Computed values

Ti5Te4 (I4/m), spin-paired calculation
functional: r²SCAN+rVV10
G: 37.3 GPa
Young's modulus of elasticity: 96 GPa